First-principles data

RPBE on rescaled r2SCAN geometries gives H trapped at a vacancy of Rh in cubic RhAl in Pm3̄m, #221 (H next to 1 Rh and 4 Al, including the vacancy's formation, H taken from H2 gas, removed Rh referred to the pure element) (remark: not checked against measurements) a solution energy without ZPE correction of 2.42 eV and a solution energy with zero-point vibrational energy (ZPVE) evaluated at the r2SCAN level of 2.49 eV.

HSE06 on r2SCAN geometries predicts that amorphous Y₂Si₂O₇ with one added Ru atom (charge -1, Fermi level at mid-gap, mean over cells' lowest sites) (remark: not checked against measurements; a learned potential made the glass) has an E_sol (ref. free Ru atom) of -0.52 eV.